r2SCAN predicts that an In atom (bonded to 6 O at 2.11 to 2.31 Å) in amorphous In-Ga oxide (In:Ga = 3:1) (defect-free, quenched sample 8) (remark: such values missed their lab check, which had only other elements; a learned potential made the glass) has a quadrupole coupling C_Q of ¹¹⁵In of 127 MHz and a field-gradient asymmetry η of 0.35.